Simulation summary

When a monolayer of NbOCl2 isostructural with NbOI2 (-4% in-plane biaxial strain, relaxed starting from a polar phase) is calculated with r²SCAN+rVV10 (remark: this method missed its lab check; it has no polar well), the polar displacement of the metals along the metal-oxygen chain axis is 0.000 Å.